Within r2SCAN ΔSCF on r2SCAN+rVV10 geometries, a surface Ga atom (bonded to 4 O, and to 2 O of the adsorbate; 1.9 Å below the adsorbate-free surface's top heavy atom) beside the adsorbed product of the step OH* + HCOOH → O2CH* + H2O on hydroxylated β-Ga2O3(010), with 5.8 terminal OH and 5.8 bridging OH per nm² (coverage 0.73 per nm²) (remark: its lab check passed, but had no case like this; the product may have lower forms) is found to have a Ga 2p3/2 core-level shift with respect to the substrate line of 0.18 eV, a Ga 2p3/2 CLS in the initial-state approximation, relative to the substrate peak of -0.04 eV and a relaxation contribution to the Ga 2p3/2 chemical shift with respect to the substrate peak of 0.22 eV.